Calculated properties

With PBEsol, we obtain for the (110) surface of LaLu2AlO6 (space group Pmn21) (9.3 Å film) an ionization potential of 4.21 eV.

With MS-B86bl, we obtain for the (010) surface plane of HgCsFCl2 (space group P2_1/m, monoclinic) (film 11.2 angstroms in thickness) an ionization potential of 6.11 eV.

Calculations on the (11-20) surface plane of AgV3S6 (space group R-3, rhombohedral) (film 10.9 angstroms in thickness) with HSE06 yield an ionization potential of 6.05 eV.

With rMS-RPBEl, we obtain for a free-standing 2D crystal of MgTe (space group R-3m, rhombohedral) (thickness of 4 layers) an ionization potential of 5.57 eV.

With HSE06, we obtain for the (010) surface of Ag2GeTe3 (space group Cmc21) (3.8 Å film) an ionization potential of 5.56 eV.

Calculations on the (110) surface plane of NaCNS (space group Pnma, orthorhombic) (film 9.6 angstroms in thickness) with r2SCAN+D3(BJ) yield an ionization potential of 5.39 eV.

Calculations on the (001) surface plane of lakargiite (ZrCaO3) (film 8.3 angstroms in thickness) with HSE06 yield an ionization potential of 6.85 eV.

Calculations on the (100) surface plane of Rb2HOBr (space group P2_1/m, monoclinic) (film 13.1 angstroms in thickness) with HISS yield an ionization potential of 5.98 eV.

Calculations on the (010) surface plane of ordered CdS0.2Te0.8 (space group Cm, monoclinic) (film 4.5 angstroms in thickness) with LDA yield an ionization potential of 5.68 eV.

Calculations on the (11-20) surface plane of ordered In0.5Al0.5As0.25Sb0.75 (space group P3m1, trigonal) (film 11.0 angstroms in thickness) with EV93 yield an ionization potential of 4.53 eV.

Calculations on the (010) surface plane of HfTl2Se3 (space group P2_1/m, monoclinic) (film 7.9 angstroms in thickness) with HISS yield an ionization potential of 6.07 eV.

Calculations on the (11-20) surface plane of Ca2SrTe3 (space group P-3m1, trigonal) (film 13.6 angstroms in thickness) with HSE06 yield an ionization potential of 4.74 eV.